Simulation summary

formula	space group	system	theory	remark	result
tetragonal Nb₃Ni₄	I4/mmm, No. 139	-	GGA-PBEsol	-	ΔH_f -0.20 eV atom⁻¹
monoclinic cobalt disilicide	C2/m, No. 12	-	DFT-LDA	doubtful: it includes the strain energy of another functional's geometry	relative energy vs. the I4/mcm polymorph 7.69 meV/atom
rhombohedral Zr₂Co₃Ni	R-3m, No. 166	-	r2SCAN+rVV10	-	density of electronic states g(E) within roughly 0.2 eV on either side of the Fermi level 1.206 states/eV per atom
trigonal NbSnPtS₆	P3m1, No. 156	under an applied pressure of 4 GPa	HSE	-	computed energy band gap 0.00 eV
orthorhombic PtGeS	Pca2₁, No. 29	-	GGA-PBEsol	-	S-wave velocity of the polycrystalline material 2.922 km/s; Debye temperature from elastic constants 378.3 K
ScRhIn5	P4/mmm	+1% uniaxial strain along [100]	r²SCAN	-	computed energy band gap 0.00 eV
orthorhombic NiAgCuAl	Pmmm, No. 47	-	MACE-MPA-0 (machine-learned potential)	-	Hill shear modulus 42.78 GPa; Young's modulus (Voigt–Reuss–Hill average) 116.1 GPa; polycrystalline Poisson's ratio ν (Hill average) 0.356; polycrystalline P-wave velocity 4.929 km/s; S-wave velocity of the polycrystalline material 2.328 km/s; Debye temperature from elastic constants 327.4 K
monoclinic CsHSb₂MoO₉	P2₁/c, No. 14	-	DD-r2SCANH+SOC	-	computed energy band gap 5.12 eV
orthorhombic TiV₄Mo	Cmmm, No. 65	-	PET-OMat-S (machine-learned potential)	-	ΔH_f -0.02 eV atom⁻¹
Cd2Pb3S3Se2	Imm2	-	PET-OMat-S (machine-learned potential)	-	lowest zone-centre optic mode frequency (negative when imaginary) -57.93 cm^-1
Ag2CuPbSe4	I-4	-	SevenNet-l3i5 (machine-learned potential)	-	bulk modulus B 45 GPa
monoclinic CdScAlS₂Te₂	C2, No. 5	-	GGA-PBEsol	-	ΔH_f -0.84 eV atom⁻¹
tetragonal Ta₈V	I4/mmm, No. 139	-	r²SCAN	-	mass per unit volume 15.69 g/cm³; average distance from each atom to its closest neighbor 2.805 Å; lattice parameter a 9.838 Å; unit-cell parameter c 3.278 Å; average distance from the V site to its 8 nearest neighbors 2.783 Å
Pb4MgS2Se3	R-3m	-	r²SCAN	-	atomic volume 26.5 Å3/atom
cubic Mn₂CoAl	F-43m, No. 216	-1.5% biaxial strain parallel to (110)	HSE	-	maximum local spin moment 3.724 Bohr magnetons
MoZnO2	R-3m	-	DFT-LDA	-	density of electronic states g(E) within roughly 0.2 eV on either side of the Fermi level 0.442 states/eV per atom; mean Fermi velocity ⟨v_F⟩ 5.562 10⁵ m/s
triclinic Co₂PdPtNi₅	P1, No. 1	-	GGA-PBEsol	doubtful: it relaxed to a cell whose proportions differ from the given one's by over 8%	atomic volume 11.5 Å3/atom
rhombohedral LaB₂C	R-3m, No. 166	-	DFT-LDA	-	atomic volume 12.3 Å3/atom
monoclinic C₄H₁₂CuN₂O₄	P2₁/c, No. 14	-	r2SCAN+D3(BJ)	-	magnetization M 0.04 Bohr magnetons per atom
tetragonal AgAl₂S₄	P-42m, No. 111	-	DFT-LDA	-	lowest zone-centre optic mode frequency (negative when imaginary) 77.23 cm^-1
Hf4Al3	P6/mmm	+1.5% biaxial strain in the (0001) plane	r²SCAN	-	atomic volume 19.4 Å3/atom
rhombohedral Sc₄CoAu₂Ga	R-3m, No. 166	-	r2SCAN+rVV10	-	atomic volume 18.0 Å3/atom
tetragonal CeMnCuGe₂	I-4m2, No. 119	-	DFT-LDA	-	maximum local spin moment 2.736 Bohr magnetons
bismuth iridate pyrochlore	-	-0.75% biaxial strain parallel to (111)	r2SCAN-L	-	atomic volume 12.7 Å3/atom